Simulation summary

## tetragonal MgAu5Bi in P4/mmm, tetragonal, neutral Au_i center, 28-atom supercell
OFR2 results
average DOS within approximately ±0.4 eV of the Fermi level: 0.336 states/eV per atom

## CuAl2-type Ta2Ni in I4/mcm, tetragonal
optB86b-vdW results
average DOS within approximately ±0.4 eV of the Fermi level: 0.941 states/eV per atom

## orthorhombic Mg2Cu5Ga4 in Fmmm, orthorhombic
DFT-r2SCAN results
average DOS within approximately ±0.4 eV of the Fermi level: 0.256 states/eV per atom

## trigonal ZrPdAs in P31m, trigonal
r2SCAN+SOC results
average DOS within approximately ±0.4 eV of the Fermi level: 0.576 states/eV per atom

## orthorhombic TiTaRu2 in Cmmm, orthorhombic
DFT-HSE06 results
average DOS within approximately ±0.4 eV of the Fermi level: 0.642 states/eV per atom

## orthorhombic Mg7PbGe4 in Imm2, orthorhombic, middle impurity pair
DFT-PBEsol results
remark: doubtful
average DOS within approximately ±0.4 eV of the Fermi level: 0.298 states/eV per atom

## rutile ruthenium oxide, F_O center, 1/16 substitution
DFT-PBEsol results
average DOS within approximately ±0.4 eV of the Fermi level: 0.658 states/eV per atom

## cubic ScTiMn4 in F-43m, cubic, neutral Ti_Sc center, 24-atom supercell
DFT-r2SCAN results
remark: doubtful
average DOS within approximately ±0.4 eV of the Fermi level: 0.751 states/eV per atom
spin polarization near the Fermi level: 38.78 %
net magnetic moment of the simulation cell (spin only): 14.73 μB
largest local spin magnetic moment μ_spin: 1.548 μB

## monoclinic ordered Sn0.5Ge0.1875Si0.3125 in Pm, monoclinic, P_Si center (site 3 of 5), 1/10 substitution
DFT (LDA) results
average DOS within approximately ±0.4 eV of the Fermi level: 0.145 states/eV per atom

## tetragonal CrPd2Au in P4/mmm, tetragonal
DFT-PBEsol results
average DOS within approximately ±0.4 eV of the Fermi level: 0.910 states/eV per atom
spin polarization near the Fermi level: 74.56 %
largest local spin magnetic moment μ_spin: 3.164 μB

## ZnCrNiO4 in Imma
DFT-HSE06 results
average DOS within approximately ±0.4 eV of the Fermi level: 0.012 states/eV per atom
largest local spin magnetic moment μ_spin: 2.554 μB

## triclinic LaPdZn11 in P-1, triclinic, In_Zn center (next to 1 Pd and 9 Zn), 1/22 substitution
HISS results
average DOS within approximately ±0.4 eV of the Fermi level: 0.256 states/eV per atom